homogeneous gas reaction in which CoH(PF$_3$)$_3$ oxidatively adds H$_2$ to afford CoH$_3$(PF$_3$)$_3$ / r2SCAN-D4//ωB97X-D3(BJ) (remark: the same calculation in ωB97M-V missed its lab check on activation energies) / TS enthalpy at 298 K relative to separated reactants (singlet pathway, step 2 of 2) -93.0 kJ/mol